Calculated properties

[Sn(C₂H₄O₇P₂)(H₂O)₂]2- in aqueous media, distorted seesaw, singlet, ligand bound by 2 phosphoryl O, protonated at alcohol O; ligand, in any protonation state: 1-hydroxyethane-1,1-diphosphonate / ωB97M-V/SMD//B3LYP-D4 with no outer waters / lowest Wiberg bond order from Sn to the ligand's phosphoryl O: 0.50 / highest Wiberg bond order from Sn to the ligand's phosphoryl O: 0.51 / minimum tin–water Wiberg bond index: 0.22 / maximum tin–water bond order (Wiberg): 0.25